{"formula": "MFM capacitor at 0 V (ferroelectric: tetragonal P4mm PbTiO3 (001), both electrodes: Pt (001))", "case": "tFE = 17 cation layers, PbO-terminated, film strain εxx = εyy = -3%, FCC Pt strained to the FE lattice, sharp interfaces, single domain", "xc": "LDA on r2SCAN+rVV10 geometries", "remark": "the same calculation in r2SCAN+rVV10 missed its lab check; a band edge may be pinned at the Fermi level; includes any change in the interface's bonding", "ΔΦB for electrons (P away from electrode − P toward electrode) [eV]": 0.74}
{"formula": "amorphous InGaZnO4 (cooled at 270 K/ps)", "case": "O atom (neighbours Zn at 1.92 Å (which has 4 O), Zn at 1.95 Å (4 O), Zn at 1.99 Å (4 O), Zn at 2.03 Å (4 O); 3.13 Å from the defect) at an O vacancy (charge +2; the missing O was bonded to 2 In and 2 Zn; nearest metals In at 2.2 Å, In at 2.4 Å, Zn at 2.7 Å, Zn at 2.9 Å and Zn at 3.1 Å)", "xc": "LAK ΔSCF on r2SCAN geometries", "remark": "not checked against measurements; a learned potential made the glass; without the cell's charged background, about 0.2 eV higher per unit of positive charge", "O 1s XPS binding energy shift vs. the mean over O atoms in the defect-free film [eV]": 0.75}
{"formula": "Si-terminated PtSi(011) slab with one Mo atom substituted for Si in its uppermost atomic plane", "case": "b < a < c setting, Mo relaxes off-site", "xc": "rev-vdW-DF2", "remark": "this method missed its lab check on pure metals", "ΔE_sub (Mo from Mo(s), Si to Si(s)) [eV]": 2.92, "solute segregation energy (zero at the corresponding site 5.1 Å deep, negative where this site is more stable) [eV]": -0.23}
{"formula": "HfZrO4", "sg": "Pc", "case": "F on O's site, polar orthorhombic phase, Hf and Zr in alternate (001) planes, charge +1, at a 3-fold site of O, C1 symmetry, atom: the defect's F, with 2 Hf, 1 Zr and 2 O as neighbours", "xc": "r²SCAN", "maximum eigenvalue of the atom's 3×3 on-site Hessian block (all other atoms frozen) [eV/Å²]": 13.4, "intermediate principal value of the onsite force-constant tensor Φii (all other atoms clamped) [eV/Å²]": 6.72, "smallest eigenvalue of the on-site force-constant matrix with all other atoms held fixed [eV/Å²]": 3.70}
{"formula": "zinc-blende aluminum antimonide", "case": "O in an interstitial position", "xc": "DD-RSH-CAM", "remark": "a further charge may be stable; a lower state may be missing; this method missed its lab check", "q_max (stable charge states) [e]": 0.00, "q_min (lowest stable charge state) [e]": -2}
{"formula": "isolated Br⁰–Tc⁰ atom pair", "case": "lowest-energy electronic solution found, interaction potential in units of the bare nucleus–nucleus Coulomb energy", "xc": "scalar-relativistic r2SCAN", "remark": "not checked against measurements", "screening function χ at an internuclear separation of 0.3 Å": 0.130, "screening function χ at an internuclear separation of 0.35 Å": 0.101, "screening function χ at an internuclear separation of 0.4 Å": 0.0808, "screening function χ at an internuclear separation of 0.45 Å": 0.0660, "screening function χ at an internuclear separation of 0.5 Å": 0.0524, "screening function χ at an internuclear separation of 0.6 Å": 0.0337}
{"formula": "cubic ruthenium aluminide", "sg": "Pm-3m, no. 221", "case": "B_i diffusion, highest-energy TS for 3D migration, B coordination: 4 Ru + 1 Al", "xc": "r²SCAN", "net Bader charge of boron [e]": -0.47, "B Bader volume [Å^3]": 8.5}
{"formula": "gas-phase dissociative ionization e⁻ + Fe(dmbd) → Fe + dmbd⁺ + 2 e⁻", "case": "dmbd: 2,3-dimethylbutadiene", "xc": "PBE0-D3(BJ)//ωB97X-D3(BJ)", "remark": "not checked against measurements", "0 K thermochemical limit for the reaction [eV]": 9.35}
{"formula": "germanium", "sg": "Fd-3m, no. 227", "case": "ordered alloy with tin at a site fraction x = 1/2 on the germanium sublattice, cell formula GeSn, SG F-43m, charge 0, tensile axis [111], other σij = 0", "xc": "HSE06 on r2SCAN geometries", "remark": "not checked against measurements; a rough estimate, from a coarse k-mesh; earlier instabilities weren't tested", "tensile σ_ideal (estimated at r2SCAN ε_peak) [GPa]": 11.3}
{"formula": "gas-phase ion-pair formation e⁻ + GePhCl3 → GeCl3⁻ + Ph⁺ + e⁻", "xc": "PBE0-D3(BJ)//ωB97X-D3(BJ)", "remark": "not checked against measurements", "0 K thermochemical limit for the reaction [eV]": 8.12}
{"formula": "amorphous In-Ga-Zn oxide (In:Ga:Zn = 5:1:6)", "case": "O atom (bonded to 2 Ga and 2 Zn at 1.83 to 2.49 Å), defect-free, quenched sample 3", "xc": "r²SCAN", "remark": "such values missed their lab check; a learned potential made the glass", "electric quadrupole coupling constant C_Q of the O-17 nucleus [MHz]": 4.70, "electric field gradient asymmetry parameter": 0.11}
{"formula": "monoclinic hafnia", "sg": "P21/c, no. 14", "case": "F in an interstitial position complexed with H in an interstitial position, charge -1, spin 1/2, about C1 symmetry, nucleus: Hf with 7 O at 2.08 to 2.27 Å and 1 H at 2.42 Å, with the most spin", "xc": "DD-PBE0 on HSE06 geometries", "remark": "hardly checked against measurements for such a metal; this charge is never the stable one; the orbital term is left out, and may be large; the isotropic part lacks core polarization", "A_iso(¹⁷⁷Hf) [MHz]": -17.1, "¹⁷⁷Hf anisotropic hyperfine parameter b (A∥ = a + 2b) [MHz]": 6.48}
{"formula": "the gas-phase dissociation HfF3⁺ → HfF2 + F⁺", "xc": "ωB97M-V//ωB97X-D3(BJ)", "remark": "not checked against measurements; the spin-orbit correction may lower a closed shell slightly too much", "energy of dissociation at 0 K [eV]": 16.01}
{"formula": "alpha-aluminum oxide", "sg": "R-3c, no. 167", "case": "Co in an interstitial position, total magnetic moment 2 μB for q = +1 and 1 μB for q = 0", "xc": "DD-r2SCAN", "remark": "one charge is never the lowest (negative U); such values missed their lab check", "vertical electron photoionization energy of the defect in charge state 0 [eV]": 3.74, "vertical emission energy for radiative hole capture at charge state 0 [eV]": 6.41}
{"formula": "gas-phase dissociative ionization e⁻ + Zn(NMe2)2 → Zn(NMe2)⁺ + NMe2 + 2 e⁻", "xc": "B2GP-PLYP-D3(BJ)//ωB97X-D3(BJ)", "remark": "not checked against measurements", "0 K thermochemical limit for the reaction [eV]": 10.23}
{"formula": "second intermediate in the aqueous cleavage of the Si-O bond of Si(OH)2F-OSi(OH)3 (a cluster model of SiO2) by water (helped by NH3)", "case": "3 further explicit waters, etchant at 1 mol/L, associative path; at this point: adduct", "xc": "ωB97M-V/SMD//B3LYP-D4", "Wiberg bond index of the Si–O bond to the leaving group": 0.52, "intrinsic atomic orbital partial charge on the central silicon atom [e]": 1.91, "IAO charge on the leaving O [e]": -1.03}